DFT results

interstitial H near the interface of Si3N4 on the polar faces of GaN, GaN side of interface 2, 2.5 Å in, N face (000-1) against Si3N4, bonds to 1 N when q = +1, to 2 Ga when q = -1; r2SCAN (remark: one site in one model; a metastable level in HSE06; the H stays a proton, with its electrons on the stack's own atoms; the same calculation in HSE06 missed its lab check); thermodynamic charge-state transition energy (0/-1) from the valence band top of GaN: 2.15 eV
V_N defect in the interface region of Al2SiO5 on GaN(0001), 1.5 Å inside GaN from its Ga-polar (0001) interface with Al2SiO5 (interface 1), bonded to 4 Ga; HISS (remark: one site in one model; the defect moves or rebonds away from this site; includes a wider rearrangement of the stack; not converged with the cell's size; the same calculation in HSE06 missed its lab check); thermodynamic charge-state transition energy (+3/+1) from the valence band top of GaN: 2.86 eV
complex of one oxygen vacancy and 2 hydrogen atoms near the interface of Al2O3 on GaN(0001), 1.1 Å deep in a-Al2O3 on Ga-face GaN (0001), interface 1; HSE06 (remark: one site in one model; the passivant doesn't stay bonded at the defect; includes a wider rearrangement of the stack; this method missed its lab check); thermodynamic charge-state transition energy (+4/+2) from the valence band top of GaN: 0.88 eV